DFT results

## InGa4AlP6 (R3), -2% biaxial strain in the (0001) plane
RPBE results
calculated smallest valence-to-conduction band gap at the same k-point: 1.781 eV